{"formula": "RuNiSi₂", "sg": "Pmn2₁, no. 31", "xc": "GGA-PBE", "unit-cell edge length a [Å]": 3.048, "lattice constant b [Å]": 5.464, "c lattice constant [Å]": 6.246}
{"formula": "LaYNb₂O₈", "sg": "C2, no. 5", "case": "H_O defect (site 4 of 4), 1 in 16", "xc": "GGA-PBE", "unit-cell edge length a [Å]": 7.125, "lattice constant b [Å]": 11.34, "c lattice constant [Å]": 5.167, "⟨dNN⟩ at the dopant site [Å]": 1.922, "per-atom volume change ΔV/V0 [%]": -1.132}